TiOsTl2 (space group F-43m); SevenNet-l3i5 (machine-learned potential) (remark: without LO-TO splitting); highest phonon wavenumber at q = 0 (without LO–TO splitting): 175 cm-1
Sc3As2Se (space group Immm); r2SCAN+SOC; V/N: 20.5 Å^3/atom
Eu4MgSe2Te3 (space group R3m); MACE-MPA-0 (machine-learned potential); elastic modulus C44: 27.93 GPa; ν_VRH: 0.284; speed of sound (longitudinal, polycrystalline): 3.310 km s⁻¹; S-wave velocity of the polycrystalline material: 1.818 km s⁻¹; Debye temperature from elastic constants: 192.5 K
YZrTe (space group P4/nmm); r2SCAN; ρph(300 K) in the ab plane: 16.36 μΩ-cm; 300 K lattice-scattering resistivity along c: 51.62 μΩ-cm; electron-phonon coupling constant λ: 0.281; electronic MFP λe (T = 300 K): 10.03 nm
Ta2WCu (space group Fm-3m); AM05; density of states within about 0.2 eV of the Fermi energy: 0.837 states/eV per atom; Fermi-surface average of vF: 3.490 10⁵ m/s
Sr2PbGeO4 (space group Pmm2); PBEsol+D3 (remark: doubtful: it includes the strain energy of another functional's geometry); mixing energy relative to SrGeO2 and SrPbO2 in the Pmmn structure: -1.194 meV atom⁻¹
AlGa2PO7 (space group Cm); PBEsol; static k value: 8.8
VPt2Ag (space group P4/mmm); HISS; density of states within about 0.2 eV of the Fermi energy: 0.461 states/eV per atom; Fermi-surface average of vF: 6.828 10⁵ m/s